We ran DFT-PBEsol on HfTi₂N₃ [P3̄m1, #164] and found that its bulk modulus B is 286 GPa.
When Ni₂AuSn [Fm3̄m, #225] is calculated with PET-OMat-S (machine-learned potential), the bulk modulus B is 146 GPa.
We ran PET-OMat-S+D3(BJ) (machine-learned potential) on GaAl₂AsSb₂ [P3m1, #156] and found that its bulk modulus B is 58 GPa.
We ran PET-OMat-S (machine-learned potential) on AuCuSn₂ [P6̄m2, #187] and found that its bulk modulus B is 71 GPa.
We ran MACE-MPA-0 (machine-learned potential) on CsKBi₂O₆ [Fm3̄m, #225] and found that its bulk modulus B is 68 GPa.
When Pb₃SnTe₃S [P4/mmm, #123] is calculated with MACE-MPA-0 (machine-learned potential), the bulk modulus B is 39 GPa.
We ran SevenNet-0 (machine-learned potential) on HfZrTa₂Nb₂V₂C₈ [R3m, #160] and found that its bulk modulus B is 281 GPa.
We ran SevenNet-0 (machine-learned potential) on zinc-blende ZnS [F4̄3m, #216] and found that its bulk modulus B is 71 GPa. Measurements on it find a bulk modulus of 76.6 GPa (β).
We ran DFT-PBE on BaSrHfTiO6 [Pmmm] and found that its bulk modulus B is 163 GPa.
When CaPbMo₂O₈ [I4̄, #82] is calculated with CHGNet 0.3.0 (machine-learned potential), the bulk modulus B is 67 GPa.
When zinc-blende indium antimonide is calculated with DFT-PBE, the bulk modulus B is 37 GPa. In the lab, it shows a bulk modulus of 45.6 GPa (zincblende, ultrasonic).
When K₅Ca₂P₃ [I4/mmm, #139] is calculated with DFT (r2SCAN), the bulk modulus B is 25 GPa.
When HfZrSi2S2 [Imma] is calculated with DFT-PBEsol, the bulk modulus B is 143 GPa.
When LuSc₃S₄ [Pm3̄m, #221] is calculated with MACE-MPA-0 (machine-learned potential), the bulk modulus B is 103 GPa.
We ran DFT-PBEsol on HgZn₅S₃Se₃ [P3m1, #156] and found that its bulk modulus B is 68 GPa.
We ran PET-OMAD-S (machine-learned potential) on Zn₈Se₃STe₄ [I4̄m2, #119] and found that its bulk modulus B is 56 GPa.